Calculated properties

Q: What does r2SCAN+rVV10 give for the band of the O-H stretch of hydrogen-bonded OH bonded to La and Si (the higher in wavenumber of 2 such; one mode per cell) at the reacting site before the step La-O-H* + Hf(NMe2)4 → La-O-Hf(NMe2)3* + HNMe2 (earlier: LaCp3 binds at O-H and loses Cp as CpH, then H2O replaces the grafted group's Cp with OH, releasing CpH (twice)) on α-cristobalite SiO2(101) with a single-silanol density of 4.9 nm⁻² (in-plane cell area of 1.6 nm²) (remark: such values missed their lab check in r2SCAN+rVV10; other bonds also changed, which the equation doesn't show)?
A: The harmonic frequency is 3297 1/cm and the ω_harm (D in place of H) is 2407 1/cm.